LAK + Landauer transport run on Al-doped Σ11(332)[1-10] symmetric tilt grain boundary in bcc Mo, occupying Mo lattice sites, 1.07 solutes per nm² (remark: the same calculation in r2SCAN missed its lab check on pure metals' clean boundaries; may not be converged) finished: added area-specific resistance vs. the undoped boundary = -0.048 fΩ m², resistance-area product = 0.909 fΩ m², mean electron reflection probability = 51.3 %, Landauer conductance divided by cross-sectional area = 0.5641 ×10¹⁵ S/m²
PBEsol + Landauer transport run on Ni guest atoms at the symmetric (10-11)[1-210] tilt boundary of hcp Ru, occupying Ru lattice sites, 2.53 solutes per nm² (remark: the same calculation in r2SCAN missed its lab check on pure metals' clean boundaries; may not be converged) finished: added area-specific resistance vs. the undoped boundary = 0.098 fΩ m², resistance-area product = 0.381 fΩ m², mean electron reflection probability = 38.1 %, Landauer conductance divided by cross-sectional area = 0.9998 ×10¹⁵ S/m²
r2SCAN + Landauer transport run on Zn-doped Σ13 (320)[001] symmetric tilt GB in fcc Cu, occupying Cu lattice sites, 4.34 solutes per nm² (remark: this method missed its lab check on pure metals' clean boundaries; may not be converged) finished: added area-specific resistance vs. the undoped boundary = -0.005 fΩ m², resistance-area product = 0.113 fΩ m², mean electron reflection probability = 11.6 %, Landauer conductance divided by cross-sectional area = 1.030 ×10¹⁵ S/m²
r2SCAN + Landauer transport run on Ru-site Co in the Σ5 (310)/[001] symmetric tilt GB of RuAl with the CsCl structure, solute coverage of 3.55 nm⁻² (remark: this method missed its lab check on pure metals' clean boundaries; what a magnetic solute adds depends strongly on the functional; may not be converged) finished: added area-specific resistance vs. the undoped boundary = -0.3 fΩ m², resistance-area product = 2.10 fΩ m², mean electron reflection probability = 73.2 %, Landauer conductance divided by cross-sectional area = 0.3492 ×10¹⁵ S/m²
r2SCAN + Landauer transport run on NiAl (CsCl structure) Σ3 (111)[1-10] STGB containing S substituted for Al, solute coverage of 3.52 nm⁻² (remark: this method missed its lab check on pure metals' clean boundaries; may not be converged) finished: added area-specific resistance vs. the undoped boundary = 0.452 fΩ m², resistance-area product = 1.15 fΩ m², mean electron reflection probability = 55.4 %, Landauer conductance divided by cross-sectional area = 0.4816 ×10¹⁵ S/m²